Within DFT-r2SCAN, a film, in (110) orientation, of CaZnIn4 (about 13 Å thick (on the ordered crystal's own axes), with Mg for the outermost Ca) is found to have a work function of 4.0 eV.
the orthorhombic YCoAl2 (001) surface in Cmcm, No. 63 (3.5 Å film) was studied in WC (remark: doubtful: it includes the strain energy of another functional's geometry), where its surface energy equals 1.9 J/m².
Within DFT (LDA), the (010) surface of La3Ni4Ga2 in C2/m (6.3 Å film) (remark: doubtful: it includes the strain energy of another functional's geometry) is found to have a surface energy of 1.5 J/m².
Within optB86b-vdW, the tetragonal ZrAu2 (110) surface in I4/mmm, No. 139 (12.5 Å film) (remark: doubtful: it includes the strain energy of another functional's geometry) is found to have a surface energy of 1.4 J/m².
The Ge_Ga defect in hexagonal Ti4GaC2S in P-6m2, No. 187 (1 in 4) was studied in vdW-DF2, where its density of states within about 0.4 eV of the Fermi level equals 0.355 states/eV per atom.
the tetragonal Sc5Si3 (101) surface in I4/mcm, No. 140 (9.5 Å film) was studied in r2SCAN+rVV10, where its work function equals 3.5 eV.
Within AM05, the neutral V_Ni defect in trigonal Ni2ZnAl2 in P-3m1, No. 164 (30-atom cell) is found to have a density of states within about 0.4 eV of the Fermi level of 0.421 states/eV per atom.
Within HLE17, the (110) surface of SrAuAs in I41md (4.6 Å film) is found to have an electron affinity of 3.7 eV.